ωB97M-V/SMD//B3LYP-D4 with 12 explicit outer waters and a learned potential's vibrations gives the aqueous conversion of [Ni(HO2)(H2O)5]²⁺ (octahedral, quartet, ligand bound by 1 O, protonated at O) to [Ni(HO2)(H2O)5]²⁺ (octahedral, doublet, ligand bound by 1 O, protonated at O) (ligand, in any protonation state: peroxide) (remark: not checked against measurements; unsure by about 10 kJ/mol; a ligand is largely a radical, so the oxidation state is only formal) a ΔG° at 25 °C of 19.0 kJ/mol. r2SCAN-D4/SMD//B3LYP-D4 with no outer waters predicts that the aqueous conversion of [Ru(C2H6O7P2)(H2O)4] (octahedral, singlet, ligand bound by 2 phosphoryl O, protonated at alcohol O and phosphoryl O ×2) to [Ru(C2H6O7P2)(H2O)5] (octahedral, singlet, ligand bound by 1 phosphoryl O, protonated at alcohol O and phosphoryl O ×2) (balanced by liquid water; ligand, in any protonation state: 1-hydroxyethane-1,1-diphosphonate) (remark: not checked against measurements) has a ΔG° at 25 °C of 6.8 kJ/mol. PBE0-D3(BJ)/SMD//B3LYP-D4 with no outer waters gives the aqueous conversion of [Au(C10H13N2O8)(OH)]⁻ (distorted square pyramidal, singlet, ligand bound by 2 amine N and 2 carboxyl O, protonated at carboxyl O) to [Au(C10H13N2O8)(OH)]⁻ (square planar, singlet, ligand bound by 2 amine N and 1 carboxyl O, protonated at carboxyl O) (ligand, in any protonation state: ethylenediaminetetraacetate) (remark: not checked against measurements) a ΔG° at 25 °C of 5.3 kJ/mol. ωB97M-V/SMD//B3LYP-D4 with no outer waters gives the aqueous conversion of [Ce(C10H13N2O8)(H2O)2] (distorted dodecahedral, doublet, ligand bound by 2 amine N and 4 carboxyl O, protonated at carboxyl O) to [Ce(C10H13N2O8)(H2O)] (pentagonal bipyramidal, doublet, ligand bound by 2 amine N and 4 carboxyl O, protonated at carboxyl O) (balanced by liquid water; ligand, in any protonation state: ethylenediaminetetraacetate) (remark: not checked against measurements) a ΔG° at 25 °C of 6.3 kJ/mol.